First-principles data

Na₃LiPtO₄ (No. 8) by OFR2 (remark: doubtful: a missing or small moment may come from starting with too little spin, or none) => density of states within about 0.4 eV of the Fermi level 0.747 states/eV per atom
Y₆ZnTe₂ (No. 189) by r²SCAN => density of states within about 0.4 eV of the Fermi level 1.165 states/eV per atom